DFT results

Formula	Symmetry	System	Theory	Remark	Substitution energy [eV]
Hg5 Mg1 Se1 Te5	P1, triclinic	Te-site Sb (Sb_Te) (site 2 of 5), 1 in 15	MACE-MPA-0+D3(BJ) (machine-learned potential)	-	0.7
Mo1 Nb2 Se2 Te4	P3m1, trigonal	Te-site Sb (Sb_Te) (site 3 of 4), 1 in 16	PET-MAD-S 1.6 (machine-learned potential)	doubtful: it includes the strain energy of another functional's geometry	0.9
chalcopyrite AgInS₂	-	Ag-site Cu (Cu_Ag), 1 in 8	vdW-DF3-opt2	doubtful: it includes the strain energy of another functional's geometry	-0.2
Hf3Zr2Ge3	P63/mcm	Ta substituting for Zr, 1 in 8	r2SCAN	-	0.6